compound; space group; case; theory; phonon frequency below which 50% of the heat is carried [cm-1]; phonon frequency below which 90% of the heat is carried [cm-1]
In2Te2S; Imm2, No. 44; for T = 300 K; r2SCAN+rVV10; 32; 61
BiSc(BO3)2; R-3; at 600 K; r2SCAN; 63; 314
CoMnCr4S8; F-43m, No. 216; for T = 300 K; r2SCAN; 64; 142
vanadium(IV) fluoride; P21/c, No. 14; for T = 300 K; r2SCAN+U+rVV10; 78; 424
clinopyroxene CaMgGe2O6; -; for T = 300 K; r2SCAN; 73; 227
Sr2GdO4; Pbam, No. 55; for T = 600 K; r2SCAN; 59; 159
Zn2CoTeO6; C2/c, No. 15; for T = 600 K; r2SCAN+U; 54; 117
AgMg2AlS4; I-42m, No. 121; for T = 300 K; r2SCAN; 38; 169
ZrSi2-type hafnium digermanide; -; for T = 600 K; r2SCAN; 89; 160
Tm2OS2; P21/c, No. 14; for T = 300 K; r2SCAN; 43; 127
CoAsO4; I41md, No. 109; for T = 600 K; r2SCAN+U; 131; 309
Na2ZnS2; Ibam, No. 72; for T = 300 K; r2SCAN; 41; 167